Q: What does PET-OMat-S (machine-learned potential) give for Ni5PdPtRu (space group P4/mmm)?
A: The wavenumber of the lowest-lying optical phonon at the Brillouin zone centre (negative if imaginary) is 104.2 cm^-1.

Q: What does DFT (LDA) give for ZrHfS3Te (space group P3m1)?
A: The density of states within about 0.2 eV of the Fermi energy is 0.269 states/eV per atom.

Q: What does DFT-PBEsol give for Al2CuPt3 (space group P3m1) (remark: without LO-TO splitting)?
A: The highest phonon wavenumber at q = 0 (without LO–TO splitting) is 400 cm^-1.

Task: estimate the EAM (force field) result for PdCo4Fe3 (space group Pm).
Answer: volume per atom 11.7 Å³/atom

Task: estimate the BEEF-vdW result for GaNb2C MAX phase (-1% uniaxial strain along [0001]).
Answer: density of states within about 0.2 eV of the Fermi energy 0.450 states/eV per atom, E(ε) − E(0) 0.905 meV atom⁻¹ and uniaxial stress (+ tensile, − compressive) -1.979 GPa

Task: estimate the DFT-PBEsol result for Fe3Al2Ge (space group P-3m1) (remark: without LO-TO splitting).
Answer: highest phonon wavenumber at q = 0 (without LO–TO splitting) 384 cm^-1

Task: estimate the PET-OMAD-S (machine-learned potential) result for ZnIr2Sc4 (space group R-3m).
Answer: volume per atom 18.5 Å³/atom

Q: What does DFT-r2SCAN give for Mn5Si3 (space group P63/mcm) (+0.5% biaxial strain in the (0001) plane)?
A: The E(ε) − E(0) is 0.770 meV atom⁻¹ and the direction-averaged in-plane stress σ_ip (positive for tension) is 2.698 GPa.

Q: What does DFT-HSE06 give for GaCo5C2 (space group Immm) (+0.5% biaxial strain in the (001) plane)?
A: The net magnetization is 0.24 μB per atom.

Task: estimate the HSE06@PBE result for SrC2 (space group P-1).
Answer: calculated direct band gap 3.835 eV

Q: What does DFT-PBEsol give for RbKSnCl6 (space group I-4) (remark: without LO-TO splitting)?
A: The highest phonon wavenumber at q = 0 (without LO–TO splitting) is 300 cm^-1.

Task: estimate the DFT-PBEsol result for NiPd2Sc (space group P4/mmm) (spins alternating (100) planes).
Answer: calculated VBM–CBM gap 0.00 eV

Q: What does mBEEF give for Ni3Sr2O5 (space group Cmmm)?
A: The density of states within about 0.2 eV of the Fermi energy is 0.296 states/eV per atom, the near-E_F spin polarization is -39.59 % and the maximum local spin moment is 0.147 μ_B.

Task: estimate the DFT-r2SCAN result for Au7Ag2In2 (space group C2/m) (+1% uniaxial strain along [001], other dimensions held).
Answer: density of states within about 0.4 eV of the Fermi energy 0.286 states/eV per atom

Q: What does mBJ give for AlGa5P2Sb4 (space group C2) (-1.6% biaxial strain in the (001) plane)?
A: The calculated VBM–CBM gap is 1.29 eV.

Task: estimate the DFT-PBEsol result for Cr4Al2SiC (space group P-6m2).
Answer: density of states within about 0.4 eV of the Fermi energy 0.907 states/eV per atom, near-E_F spin polarization 5.01 % and maximum local spin moment 0.771 μ_B

Q: What does MACE-MPA-0 (machine-learned potential) give for Mo7Hf (space group P4/mmm) (remark: without LO-TO splitting)?
A: The highest phonon wavenumber at q = 0 (without LO–TO splitting) is 238 cm^-1.

Q: What does DFT-PBEsol give for RhNi3 (space group Pmmn)?
A: The cell length a is 4.098 angstrom, the b-axis lattice constant is 5.043 angstrom, the unit-cell parameter c is 4.384 angstrom, the calculated density is 10.23 g/cc and the mean nearest-neighbour distance is 2.490 angstrom.

Task: estimate the DFT-r2SCAN result for NiIrHfSi2 (space group Cccm).
Answer: formation energy from the elements -0.83 eV per atom

Q: What does DFT-HSE06 give for MoW3O12 (space group I4mm)?
A: The calculated direct band gap is 1.480 eV.

Task: estimate the PBEsol+SOC result for GaCo3 (space group Immm).
Answer: density of states within about 0.2 eV of the Fermi energy 1.093 states/eV per atom, maximum local spin moment 1.528 μ_B and highest atom-resolved orbital moment m_L in absolute value 0.069 μ_B

Q: What does DFT-HSE06 give for GaFe5 (space group P4/mmm)?
A: The net magnetization is 2.30 μB per atom.

Q: What does OFR2 give for RbCrS2O8 (space group P-3)?
A: The volume per atom is 13.5 Å³/atom.

Task: estimate the MS-B86bl result for Mn3Si4 (space group I4/mmm) (no spin).
Answer: calculated VBM–CBM gap 0.00 eV

Task: estimate the DFT-r2SCAN result for TiNiCuAl (space group P-3m1).
Answer: formation energy from the elements -0.44 eV per atom

Q: What does DFT-HSE06 give for La4PTe3 (space group Cmmm)?
A: The formation energy from the elements is -1.86 eV per atom.

Task: estimate the PBEsol+SOC result for U3Sb4 (space group I-43d) (+2.4% biaxial strain in the (111) plane).
Answer: net magnetization 0.74 μB per atom
Experimentally, unstrained U3Sb4 (Th3P4 type, I-43d) has a saturation moment per atom of 0.669 μB.

Q: What does SevenNet-l3i5 (machine-learned potential) give for Cu3TeS3F (space group R3m) (remark: without LO-TO splitting)?
A: The highest phonon wavenumber at q = 0 (without LO–TO splitting) is 334 cm^-1.

Q: What does DFT-r2SCAN give for H4MnNBr3 (space group P63) (remark: not the ground state)?
A: The volume per atom is 18.0 Å³/atom.

Q: What does RPA@r2SCAN give for 1T-HfSe2 (space group P-3m1)?
A: The formation energy from the elements is -1.49 eV per atom.

Task: estimate the DFT-r2SCAN result for Sc4PtNi2Sn (space group R-3m) (on the lattice of Sc4PtNi2Ga).
Answer: c33 215.1 GPa, c44 36.10 GPa, ν_H 0.373, polycrystalline longitudinal sound velocity 5.053 km s⁻¹, v_t (polycrystal) 2.274 km s⁻¹ and Θ_D (elastic) 297.1 K

Task: estimate the DFT-r2SCAN result for AgMg2Cl5 (space group Cmcm).
Answer: calculated direct band gap 3.556 eV